monoclinic In2Sb2SeTe5 [#8], neutral In self-interstitial (In_i), 30 atoms per supercell by r2SCAN -> density of electronic states g(E) within roughly 0.4 eV on either side of the Fermi level 0.290 states/eV per atom
monoclinic Sc4SeTe [#11], substitutional Bi impurity at the Sc site (BiSc) (11-fold site), substituted fraction x = 1/16 by LDA -> density of electronic states g(E) within roughly 0.4 eV on either side of the Fermi level 0.967 states/eV per atom
hexagonal As3Sb3Sc10 [#189], substitutional P impurity at the As site (PAs), substituted fraction x = 1/6 by r2SCAN -> density of electronic states g(E) within roughly 0.4 eV on either side of the Fermi level 0.743 states/eV per atom
Ag5In [R32], Cd substituting for In, 1 in 4 by TM -> density of electronic states g(E) within roughly 0.4 eV on either side of the Fermi level 0.262 states/eV per atom
hexagonal Ni2Sn2Zn3 [#194] by r²SCAN+rVV10 -> density of electronic states g(E) within roughly 0.4 eV on either side of the Fermi level 0.263 states/eV per atom
tetragonal In2Pd [#140], neutral In antisite on the Pd site (InPd), 24 atoms per supercell by rSCAN -> density of electronic states g(E) within roughly 0.4 eV on either side of the Fermi level 0.393 states/eV per atom
tetragonal La2Ni3P4 [#115] by AM05 -> density of electronic states g(E) within roughly 0.4 eV on either side of the Fermi level 0.414 states/eV per atom
trigonal Se4TaZr [#164], substitutional Bi impurity at the Se site (BiSe) (next to 3 Ta), substituted fraction x = 1/16 by HSE06+D3(BJ) -> density of electronic states g(E) within roughly 0.4 eV on either side of the Fermi level 0.294 states/eV per atom
Zr5Te4 [I4/m], Re substituting for Zr (12-fold site), 1 in 15 by OFR2 -> density of electronic states g(E) within roughly 0.4 eV on either side of the Fermi level 0.625 states/eV per atom
hexagonal AlB8Mg3 [#191], neutral H interstitial (H_i), 48 atoms per supercell by r²SCAN+D4 -> density of electronic states g(E) within roughly 0.4 eV on either side of the Fermi level 0.153 states/eV per atom
cubic MoTa3 [#225] by OFR2 -> density of electronic states g(E) within roughly 0.4 eV on either side of the Fermi level 1.097 states/eV per atom
BaSrRu2O6 [Imm2] by OFR2 -> density of electronic states g(E) within roughly 0.4 eV on either side of the Fermi level 0.428 states/eV per atom, spin polarisation near the Fermi level -27.16 %, largest atomic spin magnetic moment 1.318 Bohr magnetons
HfFeIn5 [Pmmm] by optPBE-vdW -> density of electronic states g(E) within roughly 0.4 eV on either side of the Fermi level 0.580 states/eV per atom, largest atomic spin magnetic moment 1.659 Bohr magnetons
HfZr3Ti4N8 [R3m], V substituting for Ti (site 3 of 4), 8.33% V by r²SCAN+D3(BJ)-ATM+SOC -> density of electronic states g(E) within roughly 0.4 eV on either side of the Fermi level 0.380 states/eV per atom
rhombohedral AsOSc2 [#166], substitutional Si impurity at the As site (SiAs), substituted fraction x = 1/7 by MS-B86bl -> density of electronic states g(E) within roughly 0.4 eV on either side of the Fermi level 0.369 states/eV per atom
hexagonal CuPSr [#187], neutral Cu antisite on the P site (CuP), 24 atoms per supercell by PBEsol -> density of electronic states g(E) within roughly 0.4 eV on either side of the Fermi level 0.355 states/eV per atom
tetragonal MnPd14Ti [#123] by PBEsol -> density of electronic states g(E) within roughly 0.4 eV on either side of the Fermi level 1.095 states/eV per atom, spin polarisation near the Fermi level 0.48 %, largest atomic spin magnetic moment 3.848 Bohr magnetons
orthorhombic HfLaPt2Sc [#22] by PBEsol -> density of electronic states g(E) within roughly 0.4 eV on either side of the Fermi level 0.840 states/eV per atom, G_VRH 29.53 GPa, VRH Young's modulus 81.73 GPa, Poisson's ratio (Voigt–Reuss–Hill average) 0.384, aggregate compressional wave velocity V_P 3.738 km s⁻¹, aggregate shear-wave velocity V_S 1.623 km s⁻¹
tetragonal Co2RuW [#123], neutral W antisite on the Ru site (WRu), 32 atoms per supercell by TM -> density of electronic states g(E) within roughly 0.4 eV on either side of the Fermi level 0.810 states/eV per atom
orthorhombic La4Ni3O8 (La-438) [#69], substitutional Al impurity at the Ni site (AlNi) (site 1 of 2), substituted fraction x = 1/6 by r2SCAN -> density of electronic states g(E) within roughly 0.4 eV on either side of the Fermi level 0.087 states/eV per atom, spin polarisation near the Fermi level 36.79 %, total spin magnetic moment of the cell 4.72 Bohr magnetons, largest atomic spin magnetic moment 1.016 Bohr magnetons
triclinic CuSe2Te2 [#2] by HSE06 -> density of electronic states g(E) within roughly 0.4 eV on either side of the Fermi level 0.301 states/eV per atom
Rh [Fm-3m], Zr substituting for Rh, 1 in 27 by SOGGA11 -> density of electronic states g(E) within roughly 0.4 eV on either side of the Fermi level 1.363 states/eV per atom
orthorhombic Al2BaPdPt [#67], substitutional Rb impurity at the Ba site (RbBa), substituted fraction x = 1/6 by HISS -> density of electronic states g(E) within roughly 0.4 eV on either side of the Fermi level 0.449 states/eV per atom
rhombohedral MoNb4SSe9 [#160], substitutional Sb impurity at the Se site (SbSe) (site 8 of 9), doped with 3.7% antimony by rVV10 -> density of electronic states g(E) within roughly 0.4 eV on either side of the Fermi level 0.630 states/eV per atom, spin polarisation near the Fermi level -1.50 %, largest atomic spin magnetic moment 0.272 Bohr magnetons